First-principles data

1. Ba2Cu2S3O [Fmmm]: DFT (r2SCAN) mean nearest-neighbour (NN) distance of sulfur for a coordination number of 2 2.381 Å
2. (010)-oriented Pt7Cu4 surface [P-1, no. 2], 4.6 Å thin film: r2SCAN+SOC (remark: doubtful: it includes the strain energy of another functional's geometry) surface energy 2.03 J/m²